Computed values

| Compound | Case | Theory | Remark | ⁶⁷Zn quadrupolar coupling constant C_Q [MHz] | Asymmetry parameter η of the electric field gradient tensor |
|---|---|---|---|---|---|
| amorphous InGaZnO4 of low density (5.24 g/cm³) | Zn atom (bonded to 3 O and 1 H; to 4 O without the defect; 2.00 Å from the defect) at an O vacancy holding one H (charge -1; as H on metal; the missing O was bonded to 2 Ga and 1 Zn; nearest metals Ga at 1.8 Å, Zn at 2.0 Å, Ga at 2.8 Å, Zn at 3.1 Å and Zn at 3.6 Å) | r²SCAN | such values missed their lab check; a learned potential made the glass; it may ionize in a larger cell; metals trap two of the electrons, and in HSE06 such forms are almost never as stable as charge +1 | 41.6 | 0.29 |